Simulation summary

| compound | space group | case | method | remark | result |
|---|---|---|---|---|---|
| GaAl3P4 | P-43m | interstitial Ni, an ordered alloy, in the growth that favours it most, with chemical potentials relative to the elements of -0.47 eV for Ni | r²SCAN with HSE06 band edges | a lower state may be missing; the defect may not keep this charge in a larger cell; an unsure finite-size correction; not checked against measurements | formation energy with Fermi level at valence band top (charge +3) 1.44 eV |
| monoclinic As2Se3 | P21/c, #14 | Ar interstitial (Ar_i), in the growth that favours it most, with chemical potentials relative to the elements of 0 eV for Ar | r²SCAN+rVV10 with HSE06 band edges | a lower state may be missing; not converged with the cell's size; not checked against measurements | formation energy with Fermi level at valence band top (charge +1) 1.60 eV; formation energy with Fermi level at valence band top (charge 0) 1.78 eV; formation energy with Fermi level at valence band top (charge -1) 3.62 eV; formation energy with Fermi level at valence band top (charge -2) 4.97 eV; formation energy with Fermi level in mid gap 1.78 eV |
| orthorhombic ordered Mg0.5Zn0.5O | Pmc21, #26 | Li interstitial (Li_i), an ordered alloy, in the growth that favours it most, with chemical potentials relative to the elements of -1.38 eV for Li | r²SCAN with HSE06 band edges + a hydrogenic model with r²SCAN's band mass | a lower state may be missing; the host itself is unstable; the chemical potentials are unsure; not checked against measurements | formation energy with Fermi level at valence band top (charge 0) 1.83 eV |
| cubic ordered Ga0.75Al0.25P | P-43m, #215 | Sc substitutional on Ga (Sc_Ga), an ordered alloy, in the growth that favours it most, with chemical potentials relative to the elements of -2.35 eV for Sc and 0 eV for Ga | r²SCAN with HSE06 band edges | the defect may not keep this charge in a larger cell; not checked against measurements | formation energy with Fermi level at valence band top (charge -1) 4.25 eV; formation energy with Fermi level at valence band top (charge -2) 7.01 eV |
| Ga7AlAs8 | F-43m | Ag on Ga's site, an ordered alloy, on the 24g site with 4 As neighbours at a mean 2.46 Å, in the growth that favours it most, with chemical potentials relative to the elements of 0 eV for Ag and -0.9 eV for Ga | r²SCAN with HSE06 band edges | not checked against measurements | formation energy with Fermi level at valence band top (charge 0) 2.02 eV; formation energy with Fermi level at valence band top (charge -1) 2.26 eV; formation energy with Fermi level at valence band top (charge -2) 2.92 eV; formation energy with Fermi level in mid gap 1.44 eV |
| InAl3P4 | P-43m | interstitial Ru, an ordered alloy, in the growth that favours it most, with chemical potentials relative to the elements of -0.72 eV for Ru | r²SCAN with HSE06 band edges | a lower state may be missing; an unsure finite-size correction; not checked against measurements | formation energy with Fermi level at valence band top (charge +3) 1.79 eV |
| galena (PbS) | Fm-3m, #225 | Ge substitutional on S (Ge_S), in the growth that favours it most, with chemical potentials relative to the elements of 0 eV for Ge and -1.34 eV for S | r²SCAN+rVV10 with HSE06 band edges | a lower state may be missing; not checked against measurements | formation energy with Fermi level at valence band top (charge -1) 2.16 eV; formation energy with Fermi level at valence band top (charge -2) 2.36 eV; formation energy with Fermi level in mid gap 1.56 eV |
| cubic ordered AlSb0.75As0.25 | P-43m, #215 | I substitutional on Sb (I_Sb), an ordered alloy, in the growth that favours it most, with chemical potentials relative to the elements of -1.06 eV for I and -0.48 eV for Sb | r²SCAN+rVV10 with HSE06 band edges | not checked against measurements | formation energy with Fermi level at valence band top (charge +2) 0.39 eV; formation energy with Fermi level at valence band top (charge +1) 1.54 eV; formation energy with Fermi level at valence band top (charge 0) 2.78 eV; formation energy with Fermi level in mid gap 1.81 eV |